Computed values

[PBEsol ΔSCF on r²SCAN+rVV10 geometries] bare α-Al2O3(0001), O atom (in C2H3O2; bonded to C; accepting an H bond from O) of reacted acetic acid (split into C2H3O2 (on Al) and H (on O)), coverage 0.73 per nm² (remark: other products may be lower): E_B(O 1s) (adsorbate-free surface E_vac = 0, calibrated to one experimental line) = 537.16 eV, O 1s chemical shift referenced to the substrate's own O 1s line = 1.70 eV
[r²SCAN+rVV10] Ga-substituted rutile TiO2 (8-f.u. supercell, 4 Ga_Ti, 2 oxygen vacancies), most favorable arrangement found, P1 symmetry, no external stress (remark: not checked against measurements; the rutile cell is probably only metastable): O character of the VBM = 0.98, normalized projection of the CBM onto Ti atoms = 0.77, normalized projection of the CBM onto Ga atoms = 0.13, normalized projection of the CBM onto O atoms = 0.09
[transition-state theory on HSE06-D3(BJ)//r²SCAN+rVV10] clean SnO2(110) (rutile), ligand transfer O* + SOCl2 → O-SOCl* + Cl*, which hands Cl to a top Sn atom (originally bonded to 5 O), 1.29 nm² supercell (remark: not checked against measurements; a barrierless path may exist; a lower path may exist; sensitive to the slab's thickness): log10(k/s⁻¹) from the adsorbed state at 150 °C = 11.3, log10(k/s⁻¹) from the adsorbed state at 250 °C = 11.5, log10(k/s⁻¹) from the adsorbed state at 350 °C = 11.6
[r²SCAN molecular dynamics] β-Si3N4(0001) with 6.0 NH2 and 6.0 NH per nm², recoil ejection of Si(NH2) from the surface, kick along the outward normal to the group Si(NH2) as a whole, which has 3 Si-N bonds to the surface and whose Si lies 2.27 Å below the highest atom, 1.50 nm² cell at 0 K, one trajectory after a recoil of 22.62 eV: mag. moment on the Si(NH2) (atomic spheres, 56.99 fs) = 0.01 μ_B, mag. moment on the Si(NH2) (atomic spheres, 70.96 fs) = 0.16 μ_B, mag. moment on the Si(NH2) (atomic spheres, 85.3 fs) = 0.26 μ_B, mag. moment on the Si(NH2) (atomic spheres, 98.78 fs) = 0.30 μ_B
[HSE06-D3(BJ)//r²SCAN+rVV10] AlN(10-10) surface with one NH2 bonded to each topmost Al atom and one H to each topmost N atom, reaction NH2* + H2S → SH* + NH3 (surface group's replacement), cell area 0.93 nm² (remark: not checked against measurements): activation barrier (from an intermediate) = 1.10 eV, energy of the activated complex with the isolated reactants taken as zero = 0.50 eV, reverse activation energy relative to the adsorbed products = 1.23 eV, overall kinetic barrier (largest E_later − E_earlier over all pairs of states, counting desorption) = 1.10 eV
[rev-vdW-DF2] Hf in place of one Ta atom 4.6 Å below the Ta(110) surface (remark: this method missed its lab check on pure metals): energy to replace one tantalum atom with hafnium using the elemental solids as reservoirs = 0.38 eV
[rev-vdW-DF2] F–P bond cleavage in adsorbed PF, leaving F* and P*, on NiSi2(111) with Si termination: length of the breaking F-P bond in the transition state = 1.84 Å, transition-state imaginary-mode wavenumber with immobile slab atoms, sign dropped = 241 cm^-1, q_Bader(ads) at the TS = -0.63 e, ZPE correction to E_a,fwd = -0.03 eV
[transition-state theory on HSE06-D3(BJ)//r²SCAN+rVV10] otherwise H-covered Si(001)-2×1 with unrebonded SB steps, reaction CH3* + H* → CH4(g) (recombinative desorption) at two neighbouring atoms of a step's edge (Si-CH3 and Si-H), 4.73 nm² cell (remark: r2SCAN+rVV10 missed its lab check on barriers; a spin crossing wasn't calculated; a state with two lone dangling bonds may have a lower, spin-polarized form): log10 of the rate constant in s⁻¹ at 400 °C = -8.8, log10 of the rate constant in s⁻¹ at 600 °C = -3.7, log10 of the rate constant in s⁻¹ at 800 °C = -0.6, log10 of the rate constant in s⁻¹ at 1000 °C = 1.6
[r²SCAN+rVV10//rev-vdW-DF2] reaction Ir(acac)(CO)2* + O* → Ir(CO)2* + CH3C(O)2CHC(CH3)O* on Ir(111), acac: acetylacetonate (remark: the same calculation in rev-vdW-DF2 missed its lab check; the path may rise further; only an estimate, as no saddle converged): activation energy relative to the separately adsorbed reactants = 2.09 eV
[ωB97M-V//ωB97X-D3(BJ)] gas-phase DEA channel CoI(CO)2 + e⁻ → CoI(CO)⁻ + CO (remark: not checked against measurements; spin-contaminated): thermochemical onset at 0 K = -0.85 eV
[optB86b-vdW] stack of α-In2Se3 (fourfold side down), α-In2Se3 (fourfold side up) and α-In2Se3 (fourfold side down) (bottom to top) in AbBcA CbAaC BcCaB stacking, sites labeled bottom to top, uppercase for anions and lowercase for cations (remark: not checked against measurements): valence-band maximum (VBM) vs. vacuum above the slab = -6.392 eV, E_C − E_vac,top = -6.007 eV
[HSE06 + transition-state theory with r²SCAN prefactors] V_O defect in amorphous In2O3, number of atoms: 180, sample index: 2 (remark: a learned potential made the glass; not checked against measurements; corrected for the glass's own relaxation): E_a of defect diffusion in charge state +2, 100–400 °C = 0.94 eV, base-10 logarithm of the diffusivity prefactor D_0 in cm²/s in the +2 charge state, 100–400 °C = -1.7